Simulation summary

formula; space group; system; method; static dielectric constant κ
NaMg2AlS4; I-42m, No. 121; +2.4% biaxial strain in the (100) plane; r²SCAN; 6.4